DFT results

| crystal | symmetry | case | method | result |
|---|---|---|---|---|
| Y2S2Se | Immm | +2.25% shear strain between [010] and [100] | GW (G0W0 from PBEsol) | calculated bandgap energy 2.94 eV |
| tetragonal InAl$_2$N$_3$ | I-4m2 | -1.5% uniaxial strain along [110] | PET-MAD-S 1.6 (machine-learned potential) | strain energy per atom 1.350 meV per atom; σ$_{uniaxial}$ (tensile > 0) -2.357 GPa |
| cubic MgTiPtCu | F-43m | - | PBEsol | K$_0$ 144 GPa |
| monoclinic InAl$_3$Ga$_3$P$_4$Sb$_3$ | Cm | - | r²SCAN+rVV10 | calculated bandgap energy 0.54 eV |